Calculated properties

* ordered Ga0.25Al0.75N [Pm, #6], Pm order with 42% unlike pairs: DFT (PBE) (remark: doubtful: it includes the strain energy of another functional's geometry) energy relative to the Pm order with 33% unlike pairs 0.146 meV/atom